r²SCAN+U predicts that Mg3MnO4 (#47) (at T = 300 K) has an upper cut-off frequency enclosing 50% of the integrated spectral thermal conductivity κ(ω) for 100 nm grains of 166 cm-1 and an upper cut-off frequency enclosing 90% of the integrated spectral thermal conductivity κ(ω) for 100 nm grains of 376 cm-1. r²SCAN gives Sr3CoON2 (P4/mmm) (at 600 K) an upper cut-off frequency enclosing 50% of the integrated spectral thermal conductivity κ(ω) for 100 nm grains of 87 cm-1 and an upper cut-off frequency enclosing 90% of the integrated spectral thermal conductivity κ(ω) for 100 nm grains of 185 cm-1. r²SCAN gives Ge3N4 (P31c) (at 600 K) an upper cut-off frequency enclosing 50% of the integrated spectral thermal conductivity κ(ω) for 100 nm grains of 113 cm-1 and an upper cut-off frequency enclosing 90% of the integrated spectral thermal conductivity κ(ω) for 100 nm grains of 280 cm-1. r²SCAN gives LaPtO3 (#57) (at T = 300 K) an upper cut-off frequency enclosing 50% of the integrated spectral thermal conductivity κ(ω) for 100 nm grains of 67 cm-1 and an upper cut-off frequency enclosing 90% of the integrated spectral thermal conductivity κ(ω) for 100 nm grains of 264 cm-1. r²SCAN gives Ca4SiN4 (#14) (at T = 600 K) an upper cut-off frequency enclosing 50% of the integrated spectral thermal conductivity κ(ω) for 100 nm grains of 72 cm-1 and an upper cut-off frequency enclosing 90% of the integrated spectral thermal conductivity κ(ω) for 100 nm grains of 263 cm-1. r²SCAN predicts that Sc3GaO6 (#36) (at T = 600 K) has an upper cut-off frequency enclosing 50% of the integrated spectral thermal conductivity κ(ω) for 100 nm grains of 89 cm-1 and an upper cut-off frequency enclosing 90% of the integrated spectral thermal conductivity κ(ω) for 100 nm grains of 324 cm-1. r²SCAN+rVV10 gives ThNI (P4/nmm) (at 600 K) an upper cut-off frequency enclosing 50% of the integrated spectral thermal conductivity κ(ω) for 100 nm grains of 73 cm-1 and an upper cut-off frequency enclosing 90% of the integrated spectral thermal conductivity κ(ω) for 100 nm grains of 447 cm-1. r²SCAN+rVV10 gives Ca6Se5S (#12) (at T = 300 K) an upper cut-off frequency enclosing 50% of the integrated spectral thermal conductivity κ(ω) for 100 nm grains of 88 cm-1 and an upper cut-off frequency enclosing 90% of the integrated spectral thermal conductivity κ(ω) for 100 nm grains of 142 cm-1. r²SCAN gives AgSi2BO6 (#15) (at T = 600 K) an upper cut-off frequency enclosing 50% of the integrated spectral thermal conductivity κ(ω) for 100 nm grains of 204 cm-1 and an upper cut-off frequency enclosing 90% of the integrated spectral thermal conductivity κ(ω) for 100 nm grains of 640 cm-1. r²SCAN gives Zn2PtO4 (#95) (at T = 600 K) an upper cut-off frequency enclosing 50% of the integrated spectral thermal conductivity κ(ω) for 100 nm grains of 62 cm-1 and an upper cut-off frequency enclosing 90% of the integrated spectral thermal conductivity κ(ω) for 100 nm grains of 106 cm-1. r²SCAN predicts that Ca2Al2O5 (#69) (at T = 600 K) has an upper cut-off frequency enclosing 50% of the integrated spectral thermal conductivity κ(ω) for 100 nm grains of 111 cm-1 and an upper cut-off frequency enclosing 90% of the integrated spectral thermal conductivity κ(ω) for 100 nm grains of 597 cm-1. r²SCAN+rVV10 predicts that Sr2MnHfSe5 (#36) (at T = 300 K) has an upper cut-off frequency enclosing 50% of the integrated spectral thermal conductivity κ(ω) for 100 nm grains of 42 cm-1 and an upper cut-off frequency enclosing 90% of the integrated spectral thermal conductivity κ(ω) for 100 nm grains of 113 cm-1.